* 3C-SiC, P–H complex (P_{Si}–H_{i}), 3C polytype, charge +1, spin 1/2, about C3v symmetry, nucleus: Si with 4 C at 1.86 to 1.92 Å, 2.66 Å from the atom with the most spin, mean of 3 alike: HSE06 (remark: this charge is never the stable one; the isotropic part lacks core polarization) ²⁹Si isotropic hf coupling (Axx + Ayy + Azz)/3 -37.6 MHz, A_dip(²⁹Si) (A∥ = A_iso + 2A_dip) -1.29 MHz